| Crystal | Functional | Remark | Result |
|---|---|---|---|
| the reaction Ru(Cp)* → Ru(cyclo[CCHCHCHCH])* + H* on Al/Ru-terminated RuAl(110) | harmonic transition-state theory on RPBE//rev-vdW-DF2 | - | log10 of the rate constant of the forward reaction in s⁻¹ at 200 °C 1.0; log10 of the rate constant of the forward reaction in s⁻¹ at 300 °C 3.0; log10 of the rate constant of the forward reaction in s⁻¹ at 400 °C 4.4 |
| splitting of chemisorbed CH2CHCH2 into adsorbed CH2CHCH and a hydrogen adatom on Al-terminated NiAl(100) | harmonic transition-state theory on r²SCAN+rVV10//rev-vdW-DF2 | the same calculation in rev-vdW-DF2 missed its lab check on barriers | log10 of the rate constant of the forward reaction in s⁻¹ at 200 °C 1.0; log10 of the rate constant of the forward reaction in s⁻¹ at 300 °C 3.2; log10 of the rate constant of the forward reaction in s⁻¹ at 400 °C 4.8; base-10 logarithm of the per-site reverse rate constant in s⁻¹ at 300 °C and unit coverages 2.5 |